With HISS, we obtain for In$_3$Ir$_5$ (space group Cmmm, no. 65) a mean density of states in a window of roughly ±0.4 eV centred on E$_F$ of 0.412 states/eV per atom. Calculations on S substituting for Te (3-fold site) in Sb4Te3 (space group R-3m) (16.7% S) with DFT-PBEsol yield a calculated E$_{LUMO}$ − E$_{HOMO}$ of 0.000 eV. With SG4, we obtain for a thin (110)-oriented layer of BiGaHf$_2$Pt$_2$ (~9 Å thick) an E$_{vac}$ − E$_F$ of 3.96 eV. With DFT-PBEsol, we obtain for a (100) slab of Ag$_2$AuSe$_4$Si (space group I-42m, no. 121) (14.4 Å thick layer) a surface formation energy of 0.33 J m-2. With HISS, we obtain for the neutral S self-interstitial (S$_{\mathrm{i}}$) in NbS$_7$SeW$_3$ (space group Cm, no. 8) (24-atom simulation cell) (remark: doubtful: the cells may differ in a second way, such as a distortion that only some of them made, so their differences needn't come from the stated change) a mean density of states in a window of roughly ±0.4 eV centred on E$_F$ of 0.166 states/eV per atom. Calculations on a (100) slab of Ge$_3$SiTiW (space group C2, no. 5) (8.4 Å thick layer) with r2SCAN+SOC yield a calculated E$_{gap}$ of 0.00 eV. With DFT-PBEsol, we obtain for a Cu-for-Mg substitution (CuMg) in AgAlMg$_2$S$_4$ (space group I-42m, no. 121) (substituted fraction x = 1/10) a net spin magnetization integrated over the cell of 1 μB and a maximum local spin moment of 0.285 μB. Calculations on TiPd (space group P4/mmm) with rev-vdW-DF2 (remark: doubtful: it includes the strain energy of another functional's geometry) yield a formation energy from the elements of -0.54 eV per atom. Calculations on Nb$_3$W$_2$ (space group C2/m, no. 12) with DFT-r2SCAN yield an average bond length from Nb to its 8 closest atoms of 2.811 Å. With SOGGA11, we obtain for Al$_3$GaPt$_{10}$Y$_2$ (space group Amm2, no. 38) (remark: doubtful: it includes the strain energy of another functional's geometry) a formation energy from the elements of -1.01 eV per atom. With DFT-PBEsol, we obtain for F$_5$Rb$_2$Ti (space group P4/mmm, no. 123) a mean density of states in a window of roughly ±0.4 eV centred on E$_F$ of 0.343 states/eV per atom, a spin polarization near the Fermi level of 98.42 % and a maximum local spin moment of 0.743 μB. Calculations on a (101) slab of Nb$_2$Rh (space group I4/mcm, no. 140) (6.0 Å thick layer) with PET-MAD-S 1.6 (machine-learned potential) yield a surface formation energy of 2.45 J m-2. Calculations on Cu$_5$Ni$_6$Ta (space group P2/m, no. 10) with DFT-PBEsol yield a mean density of states in a window of roughly ±0.4 eV centred on E$_F$ of 0.659 states/eV per atom, a Voigt–Reuss–Hill shear modulus of 76.76 GPa, a Young's modulus (Voigt–Reuss–Hill average) of 204.8 GPa, an isotropic Poisson ratio (VRH) of 0.334, a polycrystalline longitudinal elastic wave velocity v$_l$ of 5.435 km s⁻¹ and a transverse acoustic velocity v$_T$ in polycrystalline form of 2.713 km s⁻¹. Calculations on a neutral In-on-Nb antisite (InNb) in a sheet of InNbO$_3$ (30-atom simulation cell) with HISS (remark: doubtful) yield a conduction band minimum below the vacuum level of 5.05 eV. Calculations on a neutral vacant Ge site (VGe) (site 1 of 3) in Ge$_4$La$_2$Pd$_3$Ru (space group P-4m2, no. 115) (30-atom simulation cell) with DFT-PBEsol yield a mean density of states in a window of roughly ±0.4 eV centred on E$_F$ of 0.549 states/eV per atom. Calculations on a (001) slab of CoRh (space group P2/m, no. 10) (12.6 Å thick layer) with DFT-PBEsol yield a magnetic moment per atom of 1.07 μB/atom.